| crystal | symmetry | case | functional | remark | result |
|---|---|---|---|---|---|
| AlN | F-43m | +2% biaxial strain in the (111) plane, other dimensions held | vdW-DF-C09 | - | strain energy per atom 12.75 meV per atom; direction-averaged in-plane stress σ$_{ip}$ (positive for tension) 9.254 GPa |
| Cs2TiF6 | P-3m1 | +1.5% biaxial strain in the (0001) plane | PET-OMat-S+D3(BJ) (machine-learned potential) | - | strain energy per atom 1.293 meV per atom; direction-averaged in-plane stress σ$_{ip}$ (positive for tension) 0.715 GPa |
| LiFeP | P4/nmm | +4.5% uniaxial strain along [110] | PET-OMAD-S (machine-learned potential) | - | strain energy per atom 12.32 meV per atom; longitudinal stress in uniaxial tension (+) or compression (−) 6.810 GPa |
| RbAlO$_2$ | #227 | +0.8% biaxial strain in the (001) plane | PET-OMAD-S (machine-learned potential) | - | strain energy per atom 0.514 meV per atom; direction-averaged in-plane stress σ$_{ip}$ (positive for tension) 0.632 GPa |
| ideal β-cristobalite SiO$_2$ | - | +2.4% uniaxial strain along [001] | PET-OMat-S (machine-learned potential) | - | strain energy per atom 2.683 meV per atom; longitudinal stress in uniaxial tension (+) or compression (−) 2.113 GPa |
| Al$_3$P$_2$As | #156 | +1% uniaxial strain along [0001], other dimensions held | GGA-PBE | - | strain energy per atom 1.012 meV per atom; longitudinal stress in uniaxial tension (+) or compression (−) 1.508 GPa |
| MgCdSn$_2$Se$_4$ | #65 | +1.6% uniaxial strain along [001], other dimensions held | SevenNet-l3i5 (machine-learned potential) | - | strain energy per atom 1.627 meV per atom; longitudinal stress in uniaxial tension (+) or compression (−) 1.287 GPa |
| IrMoO$_5$ | #38 | +3% biaxial strain in the (001) plane, other dimensions held | SevenNet-l3i5 (machine-learned potential) | - | strain energy per atom 36.99 meV per atom; direction-averaged in-plane stress σ$_{ip}$ (positive for tension) 13.40 GPa |
| W2Si3Ge | Amm2 | +1.6% biaxial strain in the (001) plane | PET-MAD-S 1.6 (machine-learned potential) | - | strain energy per atom 8.951 meV per atom; direction-averaged in-plane stress σ$_{ip}$ (positive for tension) 6.351 GPa |
| Ti$_2$CN | #166 | +1% biaxial strain in the (0001) plane | PET-OMAD-S (machine-learned potential) | - | strain energy per atom 3.067 meV per atom; direction-averaged in-plane stress σ$_{ip}$ (positive for tension) 5.052 GPa |
| In$_3$GaSe$_2$S$_2$ | #156 | +4.5% biaxial strain in the (0001) plane, other dimensions held | SCAN | doubtful: it includes the strain energy of another functional's geometry | strain energy per atom 28.25 meV per atom |
| Pb$_2$ZrSnO$_6$ | #160 | -0.8% biaxial strain in the (0001) plane | MACE-MPA-0 (machine-learned potential) | - | strain energy per atom 1.495 meV per atom; direction-averaged in-plane stress σ$_{ip}$ (positive for tension) -2.043 GPa |
| K$_2$BaMgP$_2$O$_8$ | #164 | -1% biaxial strain in the (0001) plane | PET-OMat-S+D3(BJ) (machine-learned potential) | - | strain energy per atom 1.842 meV per atom; direction-averaged in-plane stress σ$_{ip}$ (positive for tension) -2.270 GPa |
| Ruddlesden–Popper Sr$_3$Ir$_2$O$_7$ | #68 | +2% uniaxial strain along [100] | SevenNet-l3i5 (machine-learned potential) | - | strain energy per atom 1.720 meV per atom; longitudinal stress in uniaxial tension (+) or compression (−) 2.033 GPa |
| C | Fd-3m | +3% biaxial strain in the (001) plane, other dimensions held | CHGNet 0.3.0+D3(BJ) (machine-learned potential) | - | strain energy per atom 27.94 meV per atom; direction-averaged in-plane stress σ$_{ip}$ (positive for tension) 25.65 GPa |
| In$_2$PAs | #115 | -0.5% biaxial strain in the (001) plane | GFN1-xTB (tight binding) | - | strain energy per atom 0.262 meV per atom; direction-averaged in-plane stress σ$_{ip}$ (positive for tension) -0.312 GPa |
| NaScSe$_2$O$_6$ | #62 | +2.25% shear strain between [010] and [100] | PET-MAD-S 1.6 (machine-learned potential) | - | strain energy per atom -1.908 meV per atom; shear stress component 0.110 GPa |
| 1T-SnSe$_2$ | #164 | +1.5% uniaxial strain along [11-20], other dimensions held | PBE+D3(BJ) | - | strain energy per atom 1.753 meV per atom; longitudinal stress in uniaxial tension (+) or compression (−) 1.460 GPa |
| ZnHgSeTe | Pmm2 | +0.5% biaxial strain in the (100) plane | PBE+D3 | - | strain energy per atom 0.257 meV per atom; direction-averaged in-plane stress σ$_{ip}$ (positive for tension) 0.415 GPa |
| Fe4Ni | Fmmm | -1% biaxial strain in the (001) plane | EAM (force field) | - | strain energy per atom 2.676 meV per atom; direction-averaged in-plane stress σ$_{ip}$ (positive for tension) -3.771 GPa |
| cubic Mo$_4$GaSe$_8$ | - | +1.6% biaxial strain in the (001) plane | PET-OMat-S (machine-learned potential) | - | strain energy per atom 4.112 meV per atom; direction-averaged in-plane stress σ$_{ip}$ (positive for tension) 1.925 GPa |
| Zn$_2$HfSnO$_6$ | #146 | +1% biaxial strain in the (0001) plane | GGA-PBEsol | - | strain energy per atom 2.377 meV per atom |
| PbGe$_4$Se$_3$Te$_2$ | #160 | +2.4% biaxial strain in the (0001) plane | SevenNet-0 (machine-learned potential) | - | strain energy per atom 6.642 meV per atom; direction-averaged in-plane stress σ$_{ip}$ (positive for tension) 1.631 GPa |
| Co$_3$NiSi$_8$ | #65 | +2% uniaxial strain along [100], other dimensions held | GFN1-xTB (tight binding) | - | strain energy per atom 3.285 meV per atom; longitudinal stress in uniaxial tension (+) or compression (−) 3.872 GPa |
| InScZnO$_4$ | #160 | +1% uniaxial strain along [11-20] | SevenNet-l3i5 (machine-learned potential) | - | strain energy per atom 0.532 meV per atom; longitudinal stress in uniaxial tension (+) or compression (−) 1.302 GPa |
| LaCu$_3$Pt$_2$ | #191 | -0.8% uniaxial strain along [1-100] | PET-OMat-S (machine-learned potential) | - | strain energy per atom 0.380 meV per atom; longitudinal stress in uniaxial tension (+) or compression (−) -0.910 GPa |
| In$_6$GaAlN$_8$ | #156 | +3% biaxial strain in the (0001) plane, other dimensions held | GFN1-xTB (tight binding) | - | strain energy per atom 15.92 meV per atom; direction-averaged in-plane stress σ$_{ip}$ (positive for tension) 4.986 GPa |
| KGaSe$_2$ | #122 | +1.6% biaxial strain in the (001) plane | r²SCAN | - | strain energy per atom 2.589 meV per atom; direction-averaged in-plane stress σ$_{ip}$ (positive for tension) 0.927 GPa |
| WMo$_2$ | #164 | +3% uniaxial strain along [0001], other dimensions held | PET-OMat-S (machine-learned potential) | - | strain energy per atom 16.84 meV per atom; longitudinal stress in uniaxial tension (+) or compression (−) 10.80 GPa |
| PdZnPb$_8$ | #21 | +2.4% biaxial strain in the (010) plane, other dimensions held | GGA-PBEsol | - | strain energy per atom 9.624 meV per atom; direction-averaged in-plane stress σ$_{ip}$ (positive for tension) 2.206 GPa |
| ZrPtSi2 | Pmn21 | +1.5% biaxial strain in the (001) plane | MACE-MPA-0 (machine-learned potential) | - | strain energy per atom 5.114 meV per atom; direction-averaged in-plane stress σ$_{ip}$ (positive for tension) 3.407 GPa |
| BaSrTi$_2$O$_6$ | #8 | -0.5% uniaxial strain along [010] | GGA-PBEsol | - | strain energy per atom 0.237 meV per atom; longitudinal stress in uniaxial tension (+) or compression (−) -1.187 GPa |